Calculated properties

| crystal | space group | case | functional | remark | result |
|---|---|---|---|---|---|
| Na₂ZnSn₂S₆ | Fdd2 | Sn-site In, 1-in-8 replacement | PBEsol | doubtful: the moment doesn't fit the electron count, so bands are partly filled on this k-mesh | total magnetic moment per cell 0.546 Bohr magnetons; largest atomic spin magnetic moment 0.139 Bohr magnetons |
| titanium dioxide(B) | - | Ti-site Bi (5-fold site), 1-in-12 replacement | PBEsol | - | total magnetic moment per cell 1 Bohr magnetons; largest atomic spin magnetic moment 0.126 Bohr magnetons |
| SrCuCrS₃ | P2₁/m | neutral Sr vacancy, 24-site supercell | r2SCAN+rVV10 | doubtful: the moment doesn't fit the electron count, so bands are partly filled on this k-mesh | total magnetic moment per cell 10.67 Bohr magnetons; largest atomic spin magnetic moment 2.896 Bohr magnetons |
| Ga4PAs3 | P3m1 | neutral P-on-Ga antisite (site 7 of 8), 48-atom cell | PBEsol+D3(BJ) | - | total magnetic moment per cell 0.001 Bohr magnetons; largest atomic spin magnetic moment 0.000 Bohr magnetons |
| manganese aluminum (MnAl) | Pm3̄m | Mn-site In, 1-in-16 replacement | PBEsol | doubtful | total magnetic moment per cell 25.71 Bohr magnetons |
| PbGe2F6 | C2/m | neutral F vacancy (site 1 of 2), 36-atom cell | LAK | - | total magnetic moment per cell 1 Bohr magnetons; largest atomic spin magnetic moment 0.204 Bohr magnetons |
| Ba₂CuBiO₆ | I4/mmm | neutral Cu vacancy, 40-site supercell | rMS-RPBEl | doubtful: the moment doesn't fit the electron count, so bands are partly filled on this k-mesh | total magnetic moment per cell 2.701 Bohr magnetons; largest atomic spin magnetic moment 0.332 Bohr magnetons |
| NaAgMnTe₂ | P3m1 | Te-site S (next to 1 Ag and 3 Mn), 1-in-12 replacement | PBEsol | not the ground state | total magnetic moment per cell 30 Bohr magnetons; largest atomic spin magnetic moment 4.302 Bohr magnetons |
| barium titanate (BaTiO₃) | Pm | neutral O vacancy (next to 1 Ti), 30-site supercell | PBEsol | doubtful: the moment doesn't fit the electron count, so bands are partly filled on this k-mesh | total magnetic moment per cell 1.149 Bohr magnetons; largest atomic spin magnetic moment 0.089 Bohr magnetons |
| γ-Ba₄Ta₂O₉ | P6₃/m | Ba-site Lu (site 3 of 3), 1-in-8 replacement | r2SCAN+D3(BJ) | - | total magnetic moment per cell 1 Bohr magnetons; largest atomic spin magnetic moment 0.225 Bohr magnetons |
| TiVO₄ | Pca2₁ | vanadium-site Cr, 12.5% Cr-doped | HISS | - | total magnetic moment per cell 9 Bohr magnetons; largest atomic spin magnetic moment 2.571 Bohr magnetons |
| Sr₂CoZnO₂Se₂ | Cm | neutral O self-interstitial, 32-site supercell | r2SCAN+rVV10 | - | total magnetic moment per cell 0.000 Bohr magnetons; largest atomic spin magnetic moment 2.304 Bohr magnetons |